Computed values

Calculations on an O atom (neighbours Ga at 1.94 Å (which has 5 O), In at 2.05 Å (6 O), In at 2.09 Å (6 O)) in amorphous In-Ga-O with In:Ga = 3:1 (defect-free, melt-quenched sample 7, broadened by 1 eV, energy scale aligned to the experimental peak of ZnO) with LAK with a full core hole on r²SCAN geometries (remark: not checked against measurements; a learned potential made the glass) yield an O K-edge absorption intensity at the top of peak 1 of 3 (as a cross section) of 0.88 Mb, an O K-edge absorption cross section at the 2nd of 3 peaks of 0.62 Mb and an oxygen K-edge X-ray absorption cross section at peak 3 of 3 of 0.96 Mb.

Calculations on an O atom (neighbours Ga at 1.94 Å (which has 4 O), Zn at 2.01 Å (4 O), Zn at 2.04 Å (4 O), Ga at 2.14 Å (4 O); 2.61 Å from the defect) at an O vacancy (charge 0; the missing O was bonded to 3 Ga; nearest metals Ga at 1.6 Å, Ga at 1.7 Å, Ga at 2.4 Å, Zn at 3.0 Å and Zn at 3.4 Å) in amorphous Ga-Zn-O with Ga:Zn = 1:1 (spectral broadening 1 eV, measured ZnO peak used as the energy calibration standard) with r²SCAN with a full core hole (remark: not checked against measurements; a learned potential made the glass) yield an O K-edge absorption intensity at the top of peak 1 of 2 (as a cross section) of 1.53 Mb and an O K-edge absorption cross section at the 2nd of 2 peaks of 0.64 Mb.